First-principles data

Compound; Symmetry; Functional; CIELAB lightness; CIELAB a*; CIELAB b*; Metric chroma C*ab
titanium rhenium silicide (TiReSi); P-62m, No. 189; r2SCAN; 81; -1; 3; 3
Rh6IrPt5 intermetallic; Immm, No. 71; r2SCAN; 91; 0.00; 2; 2
calcium ruthenium phosphide (CaRu2P2); I4/mmm, No. 139; r2SCAN; 73; -2; 1; 2
MgCoNiSn intermetallic; F-43m, No. 216; r2SCAN; 72; 1; -3; 3
zirconium cobalt ruthenium boride (ZrCoRu2B); P4/mmm, No. 123; r2SCAN; 76; 0.00; -5; 5
La6SnBi intermetallic; P4/mmm, No. 123; r2SCAN; 80; 2; 10; 10
Pd8Zn2Si; Immm; r2SCAN; 82; 0.00; 5; 5
TaBe intermetallic; Cmcm, No. 63; r2SCAN; 68; 6; 2; 6
La6Ag5Ga intermetallic; Immm, No. 71; r2SCAN; 77; 1; 4; 4
yttrium iridium oxide (YIrO5); C2/c, No. 15; r2SCAN; 65; -5; 15; 15
Ti4Ru3Rh intermetallic; Pmmm, No. 47; r2SCAN; 79; 2; -4; 5
SrInSn; P-6m2; r2SCAN; 74; -4; 5; 7
Ni2In-type Cu2In; -; r2SCAN; 87; -2; 0.00; 2
SrCaAu2In4 intermetallic; Amm2, No. 38; r2SCAN; 81; -1; -4; 4
Cr3Ni5 intermetallic; Cmmm, No. 65; r2SCAN; 82; -3; -2; 4
Cu6InAl6 intermetallic; Immm, No. 71; r2SCAN; 88; -1; -1; 1
Sc2Pd3Cu4 intermetallic; C2/m, No. 12; r2SCAN; 75; 0.00; -3; 3
yttrium nickel phosphide (Y3Ni4P4); Immm, No. 71; r2SCAN; 71; 2; 4; 4
Ba4Ga5 intermetallic; P63/mmc, No. 194; r2SCAN; 78; 2; 5; 5
Ti2FeCoPt2Al2; P-4m2, No. 115; r2SCAN; 75; -2; -3; 4
MoRu2Zn intermetallic; P4/mmm, No. 123; r2SCAN; 82; -3; 2; 3
Zr5Ni2Rh intermetallic; I4/mcm, No. 140; r2SCAN; 79; 2; 2; 3
Mg5Ag4Ga4 intermetallic; I4/m, No. 87; r2SCAN; 92; 0.00; -1; 1
Ca3PtZn8 intermetallic; R-3m, No. 166; r2SCAN; 87; -5; 4; 6